Computed values

r2SCAN+U gives Cd2Cr3O8 (space group P-1) an energy above the hull (EAH) of 57 meV/atom and a density of 5.65 g/cc.